{"formula": "AuScTe3", "sg": "Pnma", "xc": "r²SCAN+rVV10", "volumetric mass density [g/cc]": 6.97, "E_hull (compound itself excluded from the hull) [meV atom⁻¹]": 76, "crystal binding energy relative to isolated atoms [eV per atom]": 3.79, "density of states at the Fermi energy [per eV per atom]": 0.19}
{"formula": "Cu5Se3", "sg": "P42/mnm", "xc": "HSE06+D3", "E_form [eV per atom]": -0.18}
{"formula": "rock-salt TiC", "sg": "Fm-3m", "xc": "r²SCAN", "E_form [eV per atom]": -0.98, "experiment": "formation enthalpy -0.956 eV/atom (298 K)"}
{"formula": "BaMn3S4", "sg": "P3121", "xc": "HSE", "V/N [A^3/atom]": 24.8}
{"formula": "Ti2Mn2FeAl", "sg": "Cmcm", "case": "(010) surface", "xc": "r²SCAN", "E_surf [J/m^2]": 2.20}
{"formula": "LaMoO3", "sg": "R-3c", "xc": "r²SCAN+U", "site magnetic moment (max.) [μ_B]": 1.64, "volume magnetization μ_0M [T]": 0.00, "FM stabilisation energy against the most favourable competing order [meV per magnetic atom]": -102}
{"formula": "CrH2", "sg": "I4/mmm", "case": "j: 0.35, double counting: fixed, bands: pbesol, kelvin: 600", "xc": "PBEsol+DMFT at 600 K with J = 0.35 eV and a fixed double counting", "proportion of states on the magnetic ions at the poorer edge of the DMFT band gap, defined as 0 if the gap is absent or set by a broad band [%]": 0.00}
{"formula": "BeB12N2", "sg": "R-3m", "case": "(10-14) surface", "xc": "r²SCAN", "ionisation energy [eV]": 5.51}
{"formula": "TlAgZn2O4", "sg": "R-3m", "xc": "r²SCAN", "modulus of rigidity [GPa]": 30, "Young's modulus [GPa]": 83}
{"formula": "InThMo2N5", "sg": "R3", "xc": "r²SCAN+rVV10", "volumetric mass density [g/cc]": 8.53, "E_hull (compound itself excluded from the hull) [meV atom⁻¹]": 119, "crystal binding energy relative to isolated atoms [eV per atom]": 5.80, "density of states at the Fermi energy [per eV per atom]": 0.16}
{"formula": "LuAl3O6", "sg": "C2/c", "xc": "r²SCAN+rVV10", "volumetric mass density [g/cc]": 5.62, "E_hull (compound itself excluded from the hull) [meV atom⁻¹]": 55, "crystal binding energy relative to isolated atoms [eV per atom]": 6.77}
{"formula": "Y2Zr2O7", "sg": "Amm2", "case": "(102) facet", "xc": "r²SCAN", "E_surf [J/m^2]": 0.90}
{"formula": "FeCr2TiTe6", "sg": "P-31m", "xc": "r²SCAN", "remark": "the magnetic order is undecided", "site magnetic moment (max.) [μ_B]": 3.33, "volume magnetization μ_0M [T]": 0.10, "spin polarization ratio at the Fermi energy (absolute value) [%]": 71, "FM stabilisation energy against the most favourable competing order [meV per magnetic atom]": -31}
{"formula": "V2FeIr", "sg": "Pccm", "xc": "r²SCAN", "volumetric mass density [g/cc]": 10.96, "E_hull (compound itself excluded from the hull) [meV atom⁻¹]": 29, "crystal binding energy relative to isolated atoms [eV per atom]": 5.69, "density of states at the Fermi energy [per eV per atom]": 0.60}
{"formula": "ordered In0.8Al0.2N", "sg": "I-4m2", "xc": "r²SCAN", "magnetization M [μ_B/atom]": 0.00}
{"formula": "K3AlF6", "sg": "Fm-3m", "xc": "r²SCAN", "incompressibility [GPa]": 46}
{"formula": "Bi2SiS5", "sg": "P-1", "xc": "r²SCAN+rVV10", "volumetric mass density [g/cc]": 4.94, "E_hull (compound itself excluded from the hull) [meV atom⁻¹]": 4, "crystal binding energy relative to isolated atoms [eV per atom]": 3.72}
{"formula": "antifluorite Mg2Si", "xc": "r²SCAN+rVV10", "magnetization M [μ_B/atom]": 0.00}
{"formula": "B27 TiSi", "xc": "GGA-PBEsol", "modulus of rigidity [GPa]": 105, "Young's modulus [GPa]": 258, "experiment": "Young's modulus 214.84 GPa"}
{"formula": "AgTiF6", "sg": "P-1", "xc": "HSE", "calculated lowest direct bandgap [eV]": 2.98}
{"formula": "Cu5O4F", "sg": "P-1", "xc": "HSE", "magnetization M [μ_B/atom]": 0.00}
{"formula": "Y2Cu3As4", "sg": "I4/mmm", "xc": "r²SCAN+rVV10", "volumetric mass density [g/cc]": 6.58, "E_hull (compound itself excluded from the hull) [meV atom⁻¹]": 333, "crystal binding energy relative to isolated atoms [eV per atom]": 4.22, "density of states at the Fermi energy [per eV per atom]": 0.29}
{"formula": "Fe3Ni3Sb4", "sg": "C2/m", "xc": "r²SCAN+rVV10", "E_form [eV per atom]": -0.15}
{"formula": "BiSbPo2Te", "sg": "P21/m", "case": "start: HSE06", "xc": "G₀W₀@HSE06 with spin-orbit coupling", "energy margin of the class assignment at the G0W0 level [eV]": 0.19, "signed inversion gap at the G0W0 level (negative when bands are inverted) [eV]": -0.94, "lasting inversion energy from one-shot GW [eV]": -0.19}
{"formula": "AlSn2Se5F", "sg": "Pmm2", "xc": "r²SCAN+rVV10", "V/N [A^3/atom]": 25.1}
{"formula": "MgRu3Sb3", "sg": "Cm", "xc": "r²SCAN+rVV10", "magnetization M [μ_B/atom]": 0.00}
{"formula": "Hf3S5", "sg": "P-1", "xc": "r²SCAN+rVV10", "V/N [A^3/atom]": 20.5}
{"formula": "Nb4BeSi", "sg": "P4/mcc", "case": "(201) surface", "xc": "r²SCAN", "E_surf [J/m^2]": 2.80}
{"formula": "In2Ge2Te5", "sg": "P21/m", "xc": "r²SCAN+rVV10", "volumetric mass density [g/cc]": 5.94, "E_hull (compound itself excluded from the hull) [meV atom⁻¹]": 40, "crystal binding energy relative to isolated atoms [eV per atom]": 3.12}
{"formula": "CuCoIn2Se5", "sg": "P1", "xc": "r²SCAN+rVV10", "E_form [eV per atom]": -0.47}
{"formula": "PtSi2As4", "sg": "R-3", "xc": "r²SCAN+rVV10", "volumetric mass density [g/cc]": 6.27, "E_hull (compound itself excluded from the hull) [meV atom⁻¹]": 26, "crystal binding energy relative to isolated atoms [eV per atom]": 4.29}
{"formula": "Sb2Te2S", "sg": "R-3m", "xc": "vdW-DF3-opt2", "volumetric mass density [g/cc]": 5.95, "E_hull (compound itself excluded from the hull) [meV atom⁻¹]": -7, "density of states at the Fermi energy [per eV per atom]": 0.00}